CrCoAs2(100) surface (Pmn2_1, orthorhombic) (film thickness 10.4 Å) was studied in HISS (remark: doubtful), where its work function φ equals 4.72 eV.